compound & case & method & remark & segregation energy from its most stable site in bulk Ir (negative if bound) (most stable site) [eV] \\
\hline
Ta at the symmetric Σ11 (113)[1-10] tilt GB in face-centered cubic Ir & 1.17 solute atoms per nm² & DFT (PBEsol) & the same calculation in r2SCAN missed its lab check & -0.10 \\